DFT results

* product complex of the gas-phase reaction Hf(CH3O)3Cp + Si(OH)(CH3)(OSiH3)2 → Hf(OSi(CH3)(OSiH3)2)(CH3O)2Cp + CH3OH, singlet; second reactant: a molecular model of a silanol beside a methyl; surface modeled: a low-k organosilicate: ωB97X-D3(BJ) Hf–O distance (bond broken in the reaction) 2.40 Å, Mayer bond order for the hafnium–oxygen bond that undergoes cleavage in the reaction 0.35, H–O distance (bond broken in the reaction) 3.32 Å, Mayer bond order for the hydrogen–oxygen bond that undergoes cleavage in the reaction 0.00, d(Hf–O) for the bond formed by the reaction 1.99 Å, hafnium-oxygen bond order from Mayer analysis for the bond that the reaction forms 0.86